Computed values

Task: estimate the r2SCAN+rVV10//rev-vdW-DF2 result for Si(CH3)(CHCH2) adsorbed on Al/Cu-terminated θ-CuAl2(101) (remark: the same calculation in rev-vdW-DF2 missed its lab check; the surface itself rearranges).
Answer: ΔE_form with CH4, SiH4 and H2 gases as the energy reference 2.41 eV

Q: What does r2SCAN+rVV10//rev-vdW-DF2 give for CH2C(CH2)NCCH2 adsorbed on Co/Si-terminated CoSi2(110) (remark: the same calculation in rev-vdW-DF2 missed its lab check)?
A: The ΔE_form with CH4, NH3 and H2 gases as the energy reference is 5.40 eV.

Task: estimate the HISS result for zinc on the hafnium site near the interface of a-HfO2 on a-In3GaZn2O8 (depth 2.5 Å in a-HfO2 from interface 2, CN(O) = 7, EF at the a-In3GaZn2O8 VBM, chemical potentials from hcp Zn and hcp Hf) (remark: one site in one model; a hybrid's energy for a metal is a doubtful reference; not checked against measurements).
Answer: defect formation energy in charge state -1 12.58 eV and defect formation energy in charge state -2 13.98 eV

Task: estimate the rev-vdW-DF2 result for SiH3 adsorbed on Si-terminated PtSi(011) (axes b < a < c) carrying 15.8 preadsorbed Si per nm² (1.58 nm² surface supercell) (remark: this method missed its lab check on clean surfaces; the surface itself rearranges; the layer rearranges into a lower form than its reference; the search may have missed a lower arrangement of the layer).
Answer: formation energy with SiH4(g) and H2(g) as reference states -0.87 eV and adsorption energy difference from the bare surface (positive if weaker) 0.03 eV

Task: estimate the RPBE//rev-vdW-DF2 result for NH2N_ads on platinum (111) (remark: the same calculation in rev-vdW-DF2 missed its lab check).
Answer: formation energy with NH3(g) and H2(g) as reference states 2.26 eV

Q: What does r2SCAN meta-GGA give for near-interface O interstitial in SiO2/Si(110) (depth 1.2 Å into Si measured from interface 2, 2 Si neighbours bonded at charge 0, 2 Si at charge -2, Fermi energy at the Si VBM, O2-molecule reference) (remark: one site in one model; its rebonding leaves an atom further out short of a bond; not checked against measurements)?
A: The defect formation energy in charge state -2 is 0.59 eV.

Task: estimate the RPBE//rev-vdW-DF2 result for Zr(CH3CH(CH2)CH3)I3 adsorbed on Al-terminated D023-ZrAl3(110) (remark: the same calculation in rev-vdW-DF2 missed its lab check).
Answer: reaction energy to form it from solid zirconium and gaseous CH4, HI and H2 -1.50 eV

Q: What does r2SCAN+rVV10//rev-vdW-DF2 give for atomic N on N(CH3)2-precovered Mo(110) (4.5 N(CH3)2/nm²) (1.12 nm² surface supercell) (remark: the same calculation in rev-vdW-DF2 missed its lab check on clean surfaces)?
A: The formation energy with NH3(g) and H2(g) as reference states is -0.96 eV and the adsorption energy difference from the bare surface (positive if weaker) is -0.01 eV.

Task: estimate the r2SCAN+rVV10//rev-vdW-DF2 result for C2H5 adsorbed on CH2CHCHCH2-precovered Ru(0001) with 2.0 CH2CHCHCH2 per nm² (1.02 nm² surface supercell) (remark: the same calculation in rev-vdW-DF2 missed its lab check on clean surfaces).
Answer: formation energy with CH4(g) and H2(g) as reference states 0.91 eV and adsorption energy difference from the bare surface (positive if weaker) 0.19 eV

Q: What does RPBE//rev-vdW-DF2 give for SiH2Cl on the N(CH3)2-modified TaSi2(10-12) slab (silicon termination, initial N(CH3)2 surface density 3.9 per nm²) (1.53 nm² surface supercell) (remark: the same calculation in rev-vdW-DF2 missed its lab check on clean surfaces; the layer rearranges into a higher form than its reference, and a lower one may exist)?
A: The ΔE_form with SiH4, HCl and H2 gases as the energy reference is -0.08 eV and the adsorption energy difference from the bare surface (positive if weaker) is 0.91 eV.

Task: estimate the r2SCAN meta-GGA result for V_Si near the SiO2/Si0.25Ge0.75(001) interface (Si0.25Ge0.75 strain-relaxed) (8.0 Å from interface 1 on the Si0.25Ge0.75 side, 3×Ge + 1×Si neighbours, εF at the Si0.25Ge0.75 VBM, vs. Si) (remark: one site in one model; includes a wider rearrangement of the stack; the carrier is trapped on other atoms nearby; not converged with the cell's size; not checked against measurements).
Answer: defect formation energy in charge state +1 3.36 eV

Q: What does r2SCAN+rVV10//rev-vdW-DF2 give for CHC on C/Rh(111) at an C precoverage of 4.0 atoms/nm² (1.01 nm² surface supercell) (remark: the same calculation in rev-vdW-DF2 missed its lab check on clean surfaces; the slab's lower magnetic state isn't used)?
A: The formation energy with CH4(g) and H2(g) as reference states is 3.15 eV and the adsorption energy difference from the bare surface (positive if weaker) is 0.58 eV.

Task: estimate the HISS result for near-interfacial In_i defect in an a-HfO2/a-InGaZn4O7 stack (6.8 Å into the amorphous InGaZn4O7 from interface 1, bonded to 5 O at charge +3, Fermi level at the VBM of amorphous InGaZn4O7, against tetragonal In) (remark: one site in one model; includes a wider rearrangement of the stack; the defect moves or rebonds away from this site; not converged with the cell's size; a hybrid's energy for a metal is a doubtful reference; not checked against measurements).
Answer: defect formation energy in charge state +3 -8.93 eV

Task: estimate the r2SCAN+rVV10//rev-vdW-DF2 result for atomic H on Mo3Si(110), Si termination, precovered by 11.8 Si per nm² (1.35 nm² surface supercell) (remark: the same calculation in rev-vdW-DF2 missed its lab check on clean surfaces; the surface itself rearranges).
Answer: reaction energy of formation from gaseous H2 -0.42 eV and adsorption energy difference from the bare surface (positive if weaker) -0.28 eV

Task: estimate the rev-vdW-DF2 result for the H adatom on Si-terminated tetragonal WSi2(112) at an initial O coverage of 12.9 nm⁻² (1.24 nm² surface supercell) (remark: this method missed its lab check on clean surfaces; the surface itself rearranges; may include a further rebuilding of the surface).
Answer: reaction energy of formation from gaseous H2 -0.42 eV and adsorption energy difference from the bare surface (positive if weaker) 0.16 eV

Task: estimate the rev-vdW-DF2 result for Rh(PF3) adsorbed on silicon-terminated RhSi(011) with the MnP structure (lattice axes b < a < c) and a precoverage of 12.6 Si per nm² (1.58 nm² surface supercell) (remark: this method missed its lab check on clean surfaces; the search may have missed a lower arrangement of the layer).
Answer: reaction energy to form it from solid rhodium and gaseous HF, PH3 and H2 -3.84 eV and adsorption energy difference from the bare surface (positive if weaker) -1.28 eV